First-principles data

At the ωB97X-D3(BJ) level, the vapor-phase ligand metathesis of HfF<sub>4</sub> with BBr<sub>3</sub> giving HfBrF<sub>3</sub> and BBr<sub>2</sub>F shows a Hf-Br distance (new bond in the first product) of 2.48 Å, a Hf-Br Mayer bond order (new bond in the first product) of 1.06, a Hirshfeld charge on the Hf in the first product of 0.93 e, a B-F distance (new bond in the second product) of 1.31 Å, a B-F Mayer bond order (new bond in the second product) of 1.29 and a Hirshfeld charge on the B in the second product of 0.20 e.